| Compound | Case | Theory | Remark | Quadrupole coupling C_Q of ⁷¹Ga [MHz] | Field-gradient asymmetry η |
|---|---|---|---|---|---|
| amorphous Ga-Zn oxide (Ga:Zn = 2:1) | Ga atom (bonded to 5 O at 1.89 to 2.07 Å), defect-free, quenched sample 5 | r²SCAN | such values missed their lab check; a learned potential made the glass | 9.0 | 0.34 |